{"compound": "AgS2", "space_group": "P2/c", "system": "neutral Li interstitial, 24-atom cell, S-rich", "method": "DFT (r2SCAN)", "formation energy E_f [eV]": -1.78}